Compound  Space group  System  Functional  Remark  Result
gaseous butane  -  C atom (bonded to 3 H and C; one of 2 alike), isolated molecule  r²SCAN on r²SCAN+rVV10 geometries  -  Bader charge of C (ground state) 0.07 e; Bader charge of C (with the core hole, counting its charge) -1.11 e
(0001) surface of β-Si₃N₄ with NH₂ and NH coverages of 6.0 and 6.0 nm⁻²  -  C atom (in C8H8O2Ru; bonded to H, 2 C and Ru; C-C 1.42 to 1.43 Å, C-Ru 2.16 Å; one of 2 alike) of the adsorbed product of the step Ru(chd)(CO)3 → Ru(chd)(CO)2* + CO (chd = 1,3-cyclohexadiene), coverage 0.67 per nm²  r²SCAN on r²SCAN+rVV10 geometries  the product may have lower forms  Bader charge of C (ground state) -0.01 e; Bader charge of C (with the core hole, counting its charge) -1.21 e; adsorbate's gain of Bader electrons with the core hole (which overstates the charge transfer) 0.14
bare α-Al2O3(0001)  -  C atom (bonded to 3 H and N; one of 4 alike) of intact adsorbed SiMe2(NMe2)2, coverage 0.73 per nm²  r²SCAN on r²SCAN+rVV10 geometries  at best metastable, as a reacted form is lower  Bader charge of C (ground state) 0.27 e; Bader charge of C (with the core hole, counting its charge) -0.82 e; adsorbate's gain of Bader electrons with the core hole (which overstates the charge transfer) 0.09; range of the initial-state C 1s shifts over the like atoms (highest less lowest) 0.35 eV
(101) face of alpha-cristobalite SiO₂ carrying 4.9 hydroxyls per square nanometre as single silanols  -  C atom (in C2H5Al; bonded to 3 H and Al) of the adsorbed product of the step O-AlMe2* + H → O-AlMe(CH2)* + H2 (earlier: AlMe3 monomer binds at O-H and loses Me as CH4), coverage 0.61 per nm²  r²SCAN on r²SCAN+rVV10 geometries  the product may have lower forms  Bader charge of C (ground state) -0.71 e; Bader charge of C (with the core hole, counting its charge) -1.34 e; adsorbate's gain of Bader electrons with the core hole (which overstates the charge transfer) 0.09
pristine C54 TiSi₂(001)  -  C atom (bonded to H, C and N, and to Si of the surface) of intact adsorbed pyridine, coverage 0.64 per nm²  r²SCAN on r²SCAN+rVV10 geometries  the thin slab distorts; the surface is metastable, as it has a lower form  Bader charge of C (ground state) -0.23 e; Bader charge of C (with the core hole, counting its charge) -0.97 e; adsorbate's gain of Bader electrons with the core hole (which overstates the charge transfer) 0.68
bare Rh(111)  -  C atom (in C5H5; bonded to H and 2 C, and to Rh of the surface; one of 5 alike) of reacted MgCp2 (split into C5H5Mg (on Rh) and C5H5 (on Rh)), coverage 1.01 per nm²  r²SCAN on r²SCAN+rVV10 geometries  other products may be lower  Bader charge of C (ground state) -0.11 e; Bader charge of C (with the core hole, counting its charge) -1.17 e; adsorbate's gain of Bader electrons with the core hole (which overstates the charge transfer) 0.84; range of the initial-state C 1s shifts over the like atoms (highest less lowest) 0.35 eV
Si(100)-(2×1), with one H on each dimer atom  -  C atom (in C5H13AlO; bonded to H, O and 2 C) of reacted AlMe2(OiPr) (inserted into a surface Si-Si bond), coverage 0.85 per nm²  r²SCAN on r²SCAN+rVV10 geometries  other products may be lower; less sure, as electrons probably drifted into a level that the hole pulls down  Bader charge of C (with the core hole, counting its charge) -0.62 e; adsorbate's gain of Bader electrons with the core hole (which overstates the charge transfer) 0.21
clean RuAl(110) surface  -  C atom (bonded to 3 H and C) of intact adsorbed EtSH, coverage 1.00 per nm²  r²SCAN on r²SCAN+rVV10 geometries  at best metastable, as a reacted form is lower; the hole is probably overscreened in this small cell  Bader charge of C (with the core hole, counting its charge) -1.09 e; adsorbate's gain of Bader electrons with the core hole (which overstates the charge transfer) 0.51
clean AlN(101̄0) surface  -  C atom (bonded to 3 H and In, and to Al of the surface; one of 2 alike) of intact adsorbed InMe3, coverage 1.08 per nm²  r²SCAN on r²SCAN+rVV10 geometries  partly dissociated, with a bond stretched by over 18%; at best metastable, as a reacted form is lower  Bader charge of C (ground state) -0.72 e; Bader charge of C (with the core hole, counting its charge) -1.37 e; adsorbate's gain of Bader electrons with the core hole (which overstates the charge transfer) 0.21
pristine wurtzite ZnO(101̄0)  -  C atom (in C3H8N; bonded to 2 H, N and C) of the adsorbed product of the step Hf(NEtMe)4 → Hf(NEtMe)3* + NEtMe*, coverage 0.75 per nm²  r²SCAN on r²SCAN+rVV10 geometries  the product may have lower forms  Bader charge of C (ground state) 0.38 e; Bader charge of C (with the core hole, counting its charge) -0.73 e; adsorbate's gain of Bader electrons with the core hole (which overstates the charge transfer) 0.20
Ru(0001)-(2×2) with 0.25 ML of O in hcp sites  -  C atom (bonded to H, O and C) of intact adsorbed MeCHO, coverage 0.99 per nm²  r²SCAN on r²SCAN+rVV10 geometries  -  Bader charge of C (ground state) 0.88 e; Bader charge of C (with the core hole, counting its charge) -0.23 e; adsorbate's gain of Bader electrons with the core hole (which overstates the charge transfer) 1.04
clean W(110) surface  -  C atom (in CH3O2S; bonded to 3 H and S) of reacted MeSO3H (split into CH3O2S (on W) and OH (on W)), coverage 0.88 per nm²  r²SCAN on r²SCAN+rVV10 geometries  other products may be lower  Bader charge of C (ground state) -0.20 e; Bader charge of C (with the core hole, counting its charge) -1.16 e; adsorbate's gain of Bader electrons with the core hole (which overstates the charge transfer) 0.66
amorphous HfO₂ surface at a coverage of 6.7 OH per nm²  -  C atom (bonded to H, C and N; 1.1 Å below the adsorbate-free surface's top heavy atom) of intact adsorbed imidazole, coverage 0.84 per nm²  r²SCAN on r²SCAN+rVV10 geometries  one small patch, and a learned potential made the glass  Bader charge of C (ground state) 0.35 e; Bader charge of C (with the core hole, counting its charge) -0.77 e; adsorbate's gain of Bader electrons with the core hole (which overstates the charge transfer) 0.14
bare a-InGaZnO₄ surface  -  C atom (in C2H5; bonded to 2 H and C, and to In of the surface) of reacted InEt3 (split into C4H10In (on O) and C2H5 (on In)), coverage 0.86 per nm²  r²SCAN on r²SCAN+rVV10 geometries  one small patch, and a learned potential made the glass; other products may be lower  Bader charge of C (ground state) -0.35 e; Bader charge of C (with the core hole, counting its charge) -1.16 e; adsorbate's gain of Bader electrons with the core hole (which overstates the charge transfer) 0.44
bare TiN(100)  -  C atom (in C9H24HfN3; bonded to 3 H and N; one of 3 alike) of the adsorbed product of the step Hf(NEtMe)4 → Hf(NEtMe)3* + NEtMe*, coverage 0.86 per nm²  r²SCAN on r²SCAN+rVV10 geometries  the product may have lower forms  Bader charge of C (ground state) 0.31 e; range of the initial-state C 1s shifts over the like atoms (highest less lowest) 0.29 eV
bare CoSi2(111), ending in a Si-Co-Si trilayer  -  C atom (bonded to 3 H and C; one of 4 alike) of intact adsorbed Si(OEt)4, coverage 0.91 per nm²  r²SCAN on r²SCAN+rVV10 geometries  -  Bader charge of C (ground state) 0.05 e; range of the initial-state C 1s shifts over the like atoms (highest less lowest) 0.24 eV
bare (010)-oriented β-Ga₂O₃ surface  -  C atom (in C2H3O2; bonded to 3 H and C) of reacted acetic acid (split into C2H3O2 (on Ga) and H (on O)), coverage 0.73 per nm²  r²SCAN on r²SCAN+rVV10 geometries  the surface is metastable, as it has a lower form; other products may be lower  Bader charge of C (ground state) 0.00 e; Bader charge of C (with the core hole, counting its charge) -1.13 e; adsorbate's gain of Bader electrons with the core hole (which overstates the charge transfer) 0.15
gaseous acetonitrile (MeCN)  -  C atom (bonded to N and C), isolated molecule  r²SCAN on r²SCAN+rVV10 geometries  -  Bader charge of C (ground state) 0.89 e; Bader charge of C (with the core hole, counting its charge) -0.32 e
clean NiSi(010) (Pnma setting, b the shortest axis)  -  C atom (bonded to 3 H and C; one of 2 alike) of intact adsorbed acetylacetone (enol), coverage 0.89 per nm²  r²SCAN on r²SCAN+rVV10 geometries  the thin slab distorts; the surface is metastable, as it has a lower form  Bader charge of C (ground state) 0.07 e; Bader charge of C (with the core hole, counting its charge) -1.11 e; adsorbate's gain of Bader electrons with the core hole (which overstates the charge transfer) 0.46; range of the initial-state C 1s shifts over the like atoms (highest less lowest) 0.08 eV
Mo(110)-(2×1)-O (θ = 1/2, 3-fold hollow sites)  -  C atom (in C2H5Zn; bonded to 2 H, C and Zn) of reacted ZnEt2 (split into C2H5Zn (on Mo) and C2H5 (on Mo)), coverage 0.89 per nm²  r²SCAN on r²SCAN+rVV10 geometries  other products may be lower  Bader charge of C (ground state) -0.29 e; Bader charge of C (with the core hole, counting its charge) -1.12 e; adsorbate's gain of Bader electrons with the core hole (which overstates the charge transfer) 0.65
gaseous dimethoxydimethylsilane (SiMe2(OMe)2)  -  C atom (bonded to 3 H and O; one of 2 alike), isolated molecule  r²SCAN on r²SCAN+rVV10 geometries  -  Bader charge of C (ground state) 0.49 e; Bader charge of C (with the core hole, counting its charge) -0.55 e
p(2×2)-O/Ir(111) (0.25 ML, fcc hollow)  -  C atom (in C4O4W; bonded to O and W, and to Ir of the surface) of reacted W(CO)6 (split into C4O4W (on Ir and O) and 2 × CO (on Ir)), coverage 0.98 per nm²  r²SCAN on r²SCAN+rVV10 geometries  other products may be lower  Bader charge of C (ground state) 0.77 e; Bader charge of C (with the core hole, counting its charge) 0.09 e; adsorbate's gain of Bader electrons with the core hole (which overstates the charge transfer) 1.01
Si₀.₅Ge₀.₅(100)-(2×1):H with one H per dimer atom  -  C atom (in C2H5; bonded to 2 H and C, and to Si of the surface) of reacted C2H4 (turned into C2H5 (with H from the slab, on Si)), coverage 0.82 per nm²  r²SCAN on r²SCAN+rVV10 geometries  one random arrangement of the alloy; other products may be lower  Bader charge of C (ground state) -0.60 e; Bader charge of C (with the core hole, counting its charge) -1.35 e; adsorbate's gain of Bader electrons with the core hole (which overstates the charge transfer) 0.30
bare Cu(111)  -  C atom (in C6H15InN; bonded to 2 H, C and In) of reacted (3-dimethylaminopropyl)dimethylindium (split into C6H15InN (on Cu) and CH3 (on Cu)), coverage 1.14 per nm²  r²SCAN on r²SCAN+rVV10 geometries  other products may be lower  Bader charge of C (ground state) -0.28 e; Bader charge of C (with the core hole, counting its charge) -1.12 e; adsorbate's gain of Bader electrons with the core hole (which overstates the charge transfer) 0.72
bare bixbyite Y2O3(111)  -  C atom (in C2H3O2; bonded to 2 O and C) of reacted acetic acid (split into C2H3O2 (on Y) and H (on O)), coverage 0.52 per nm²  r²SCAN on r²SCAN+rVV10 geometries  other products may be lower  Bader charge of C (ground state) 1.64 e
m-zirconium(IV) oxide  -  C_O-N_O complex, charge +1, on the O site with 3 Zr at 2.05 to 2.16 Å, atom: C with 1 N at 1.28 Å and 4 Zr at 2.34 to 2.84 Å, part of the defect  DFT-r2SCAN  -  Bader charge of C (ground state) -0.09 e
gaseous tetraethoxygermane (Ge(OEt)4)  -  C atom (bonded to 3 H and C; one of 4 alike), isolated molecule  r²SCAN on r²SCAN+rVV10 geometries  -  Bader charge of C (ground state) 0.01 e; Bader charge of C (with the core hole, counting its charge) -1.10 e
4H-carborundum  #186  C_Si-F_C complex, 4H polytype, charge +3, on the Si site with 4 C at 1.88 to 1.89 Å and the C site with 4 Si at 1.88 to 1.90 Å, atom: C with 3 C at 1.52 to 1.53 Å, part of the defect  DFT-r2SCAN  -  Bader charge of C (ground state) 0.01 e
gaseous bis(acetylacetonato)palladium (Pd(acac)2)  -  C atom (bonded to O and 2 C; one of 4 alike), isolated molecule  r²SCAN on r²SCAN+rVV10 geometries  -  Bader charge of C (ground state) 0.70 e; Bader charge of C (with the core hole, counting its charge) -0.38 e
clean Co(0001) surface  -  C atom (in C7H10Pt; bonded to H and 2 C, and to 2 Co of the surface) of reacted Pt(MeCp)Me3 (split into C7H10Pt (on Co) and 2 × CH3 (on Co)), coverage 1.19 per nm²  r²SCAN on r²SCAN+rVV10 geometries  other products may be lower  Bader charge of C (ground state) -0.29 e; Bader charge of C (with the core hole, counting its charge) -1.18 e; adsorbate's gain of Bader electrons with the core hole (which overstates the charge transfer) 0.87